Crystal, System, Method, Remark, Result
amorphous Ga-Zn oxide (Ga:Zn = 2:1), "O atom (bonded to 2 Ga and 1 Zn at 1.87 to 1.94 Å), defect-free, quenched sample 4", LAK on r2SCAN geometries, such values missed their lab check; a learned potential made the glass, ¹⁷O quadrupole coupling C_Q (eQV_zz/h) 5.06 MHz
amorphous In-Zn mixed oxide with a molar In-to-Zn ratio of 2:1, "O atom (bonded to 3 In and 1 Zn at 1.91 to 2.37 Å), melt-quench model no. 8, without defects", r2SCAN with semicore states, such values missed their lab check; a learned potential made the glass, ¹⁷O quadrupole coupling C_Q (eQV_zz/h) 2.80 MHz
amorphous InGaZnO_x (In/Ga/Zn molar ratio 2/1/3), "O atom (bonded to 3 In and 1 Zn; 3.31 Å from the defect) at an O vacancy holding one H (charge -1; as H on metal; the missing O was bonded to 2 In and 1 Ga; nearest metals In at 1.9 Å, Ga at 1.9 Å, In at 2.4 Å, Zn at 2.6 Å and Zn at 3.3 Å)", DFT-r2SCAN, "such values missed their lab check; a learned potential made the glass; it may ionize in a larger cell; metals trap two of the electrons, and in HSE06 such forms are almost never as stable as charge +1", ¹⁷O quadrupole coupling C_Q (eQV_zz/h) 2.47 MHz; EFG tensor asymmetry 0.71
amorphous In-Ga mixed oxide with a molar In-to-Ga ratio of 1:5, "O atom (bonded to 3 Ga; 3.60 Å from the defect) at interstitial H (charge -1; as a hydroxyl; nearest metals Ga at 2.5 Å, In at 2.7 Å, Ga at 2.7 Å, Ga at 2.9 Å and Ga at 2.9 Å)", DFT-r2SCAN, "such values missed their lab check; a learned potential made the glass; metals trap two of the electrons, and in HSE06 such forms are almost never as stable as charge +1", ¹⁷O quadrupole coupling C_Q (eQV_zz/h) 6.09 MHz; EFG tensor asymmetry 0.14
amorphous Ga-Zn oxide (Ga:Zn = 1:1), "O atom (bonded to 2 Ga and 1 Zn; 3.71 Å from the defect) at an O vacancy holding two H (charge 0; as two H on metals; the missing O was bonded to 2 Ga and 1 Zn; nearest metals Ga at 1.8 Å, Ga at 1.9 Å, Zn at 2.4 Å, Zn at 2.6 Å and Ga at 3.4 Å)", DFT-r2SCAN, such values missed their lab check; a learned potential made the glass; includes a lasting rearrangement of the glass, ¹⁷O quadrupole coupling C_Q (eQV_zz/h) 5.69 MHz; EFG tensor asymmetry 0.75
amorphous In-Zn mixed oxide with a molar In-to-Zn ratio of 1:2, "O atom (bonded to 2 In and 2 Zn; 3.00 Å from the defect) at interstitial H (charge -1; as H on metal; nearest metals Zn at 1.8 Å, In at 2.0 Å, Zn at 2.8 Å, Zn at 3.0 Å and In at 3.0 Å)", LAK on r2SCAN geometries, such values missed their lab check; a learned potential made the glass; usually not the lowest form at this charge, ¹⁷O quadrupole coupling C_Q (eQV_zz/h) 2.60 MHz
amorphous In-Ga-Zn oxide (In:Ga:Zn = 3:2:1), "O atom (bonded to 1 In, 2 Ga and 1 Zn at 1.93 to 2.16 Å), defect-free, quenched sample 8", r2SCAN with semicore states, such values missed their lab check; a learned potential made the glass, ¹⁷O quadrupole coupling C_Q (eQV_zz/h) 1.03 MHz
amorphous In2O3, "O atom (bonded to 3 In at 2.02 to 2.15 Å), melt-quench model no. 6, without defects", r2SCAN with semicore states, such values missed their lab check; a learned potential made the glass, ¹⁷O quadrupole coupling C_Q (eQV_zz/h) 4.33 MHz
amorphous InGaZnO_x (In/Ga/Zn molar ratio 2/1/2), "O atom (bonded to 3 In and 1 Ga; 2.81 Å from the defect) at an O vacancy holding one H (charge -1; as H on metal; the missing O was bonded to 2 In and 1 Ga; nearest metals Ga at 1.6 Å, In at 1.6 Å, In at 2.8 Å, Ga at 3.2 Å and Zn at 3.5 Å)", LAK on r2SCAN geometries, "such values missed their lab check; a learned potential made the glass; it may ionize in a larger cell; metals trap two of the electrons, and in HSE06 such forms are almost never as stable as charge +1", ¹⁷O quadrupole coupling C_Q (eQV_zz/h) 1.64 MHz
amorphous Ga-Zn mixed oxide with a molar Ga-to-Zn ratio of 1:2, "O atom (bonded to 2 Ga and 1 Zn at 1.82 to 1.91 Å), melt-quench model no. 7, without defects", r2SCAN with semicore states, such values missed their lab check; a learned potential made the glass, ¹⁷O quadrupole coupling C_Q (eQV_zz/h) 5.29 MHz
amorphous In-Ga oxide (In:Ga = 2:1), "O atom (bonded to 3 In and 1 Ga at 2.00 to 2.29 Å), defect-free, quenched sample 7", LAK on r2SCAN geometries, "such values missed their lab check; a learned potential made the glass; the sign means little, as η is near 1", ¹⁷O quadrupole coupling C_Q (eQV_zz/h) -1.95 MHz
amorphous Ga-Zn mixed oxide with a molar Ga-to-Zn ratio of 5:1, "O atom (bonded to 2 Ga and 1 Zn at 1.84 to 1.92 Å), melt-quench model no. 7, without defects", LAK on r2SCAN geometries, such values missed their lab check; a learned potential made the glass, ¹⁷O quadrupole coupling C_Q (eQV_zz/h) 6.10 MHz
amorphous InGaZnO_x (In/Ga/Zn molar ratio 3/1/1), "O atom (bonded to 4 In; 3.56 Å from the defect) at an O vacancy (charge 0; the missing O was bonded to 1 In and 2 Ga; nearest metals In at 1.5 Å, Ga at 1.6 Å, Ga at 2.4 Å, Zn at 2.7 Å and In at 3.4 Å)", DFT-r2SCAN, such values missed their lab check; a learned potential made the glass, ¹⁷O quadrupole coupling C_Q (eQV_zz/h) 1.35 MHz; EFG tensor asymmetry 0.38
amorphous InGaZnO_x (In/Ga/Zn molar ratio 1/4/1), "O atom (bonded to 2 In, 1 Ga and 1 Zn; 2.73 Å from the defect) at interstitial H (charge +1; as a hydroxyl; nearest metals Ga at 2.4 Å, Zn at 2.5 Å, In at 2.6 Å, In at 2.8 Å and Zn at 3.4 Å)", LAK on r2SCAN geometries, such values missed their lab check; a learned potential made the glass, ¹⁷O quadrupole coupling C_Q (eQV_zz/h) 1.20 MHz
amorphous InGaZnO4, "O atom (bonded to 1 In, 2 Ga and 1 Zn; 3.19 Å from the defect) at an O vacancy with one H 2.6 Å away (charge -1; as H on metal; the missing O was bonded to 1 In, 1 Ga and 1 Zn; the metals nearest to the vacant site are In at 1.5 Å, Ga at 1.6 Å, Ga at 2.6 Å, Ga at 3.5 Å and Ga at 3.6 Å)", HSE06 on r2SCAN geometries, "such values missed their lab check; a learned potential made the glass; the structure isn't a minimum in HSE06; metals trap two of the electrons, and in HSE06 such forms are almost never as stable as charge +1", ¹⁷O quadrupole coupling C_Q (eQV_zz/h) -2.17 MHz
amorphous In-Ga-Zn oxide (In:Ga:Zn = 1:2:1), "O atom (bonded to 1 In, 1 Ga and 1 Zn; to 1 In and 2 Ga without the defect; 3.70 Å from the defect) at interstitial H (charge -1; as a hydroxyl; nearest metals Zn at 2.3 Å, Ga at 2.6 Å, In at 2.7 Å, In at 2.7 Å and In at 2.8 Å)", DFT-r2SCAN, "such values missed their lab check; a learned potential made the glass; metals trap two of the electrons, and in HSE06 such forms are almost never as stable as charge +1; includes a lasting rearrangement of the glass", ¹⁷O quadrupole coupling C_Q (eQV_zz/h) 5.57 MHz; EFG tensor asymmetry 0.35
amorphous In-Ga oxide (In:Ga = 1:2), "O atom (bonded to 3 Ga at 1.84 to 1.98 Å), defect-free, quenched sample 7", r2SCAN with semicore states, such values missed their lab check; a learned potential made the glass, ¹⁷O quadrupole coupling C_Q (eQV_zz/h) 5.26 MHz
amorphous InGaZnO_x (In/Ga/Zn molar ratio 5/1/6), "O atom (bonded to 2 In and 2 Zn; 3.69 Å from the defect) at an O vacancy holding two H (charge 0; as one H on metal and a hydroxyl; the missing O was bonded to 2 In and 1 Ga; nearest metals Ga at 1.9 Å, In at 2.3 Å, In at 2.5 Å, Zn at 3.2 Å and Zn at 3.8 Å)", HSE06 on r2SCAN geometries, such values missed their lab check; a learned potential made the glass; it may ionize in a larger cell, ¹⁷O quadrupole coupling C_Q (eQV_zz/h) -2.56 MHz
amorphous In-Zn mixed oxide with a molar In-to-Zn ratio of 5:1, "O atom (bonded to 3 In and 1 Zn; 3.60 Å from the defect) at an O vacancy (charge +2; the missing O was bonded to 4 In; nearest metals In at 2.1 Å, In at 2.4 Å, In at 2.6 Å, In at 3.1 Å and In at 3.1 Å)", HSE06 on r2SCAN geometries, such values missed their lab check; a learned potential made the glass, ¹⁷O quadrupole coupling C_Q (eQV_zz/h) 2.23 MHz
amorphous InGaZnO_x (In/Ga/Zn molar ratio 1/1/4), "O atom (bonded to 1 In, 1 Ga and 1 Zn; 3.33 Å from the defect) at interstitial H (charge +1; as a hydroxyl; nearest metals Zn at 2.4 Å, Ga at 2.4 Å, Zn at 2.6 Å, In at 2.7 Å and Ga at 2.8 Å)", LAK on r2SCAN geometries, such values missed their lab check; a learned potential made the glass; includes a lasting rearrangement of the glass, ¹⁷O quadrupole coupling C_Q (eQV_zz/h) 2.67 MHz
amorphous Ga2O3, "O atom (bonded to 3 Ga; 2.74 Å from the defect) at an O vacancy with one H 2.4 Å away (charge -1; as H on metal; the missing O was bonded to 4 Ga; the metals nearest to the vacant site are Ga at 1.2 Å, Ga at 1.5 Å, Ga at 3.2 Å, Ga at 3.4 Å and Ga at 3.4 Å)", DFT-r2SCAN, such values missed their lab check; a learned potential made the glass; metals trap two of the electrons, ¹⁷O quadrupole coupling C_Q (eQV_zz/h) 5.48 MHz; EFG tensor asymmetry 0.79
amorphous In-Ga oxide (In:Ga = 3:1), "O atom (bonded to 2 In and 1 Ga; 3.57 Å from the defect) at interstitial H (charge -1; as a hydroxyl; nearest metals In at 2.5 Å, In at 2.5 Å, In at 2.8 Å, In at 3.0 Å and In at 3.3 Å)", HSE06 on r2SCAN geometries, "such values missed their lab check; a learned potential made the glass; it may ionize in a larger cell; metals trap two of the electrons, and in HSE06 such forms are almost never as stable as charge +1; includes a lasting rearrangement of the glass", ¹⁷O quadrupole coupling C_Q (eQV_zz/h) 5.73 MHz
amorphous In-Zn mixed oxide with a molar In-to-Zn ratio of 1:1, "O atom (bonded to 2 In and 2 Zn; to 1 In and 2 Zn without the defect; 2.65 Å from the defect) at interstitial H (charge -1; as H on metal; nearest metals Zn at 1.6 Å, In at 2.0 Å, In at 2.7 Å, Zn at 2.7 Å and Zn at 2.8 Å)", DFT-r2SCAN, such values missed their lab check; a learned potential made the glass; usually not the lowest form at this charge; includes a lasting rearrangement of the glass, ¹⁷O quadrupole coupling C_Q (eQV_zz/h) 2.62 MHz; EFG tensor asymmetry 0.81
amorphous InGaZnO_x (In/Ga/Zn molar ratio 2/3/1), "O atom (bonded to 2 Ga and 1 Zn at 1.80 to 1.96 Å), melt-quench model no. 7, without defects", r2SCAN with semicore states, such values missed their lab check; a learned potential made the glass, ¹⁷O quadrupole coupling C_Q (eQV_zz/h) 4.99 MHz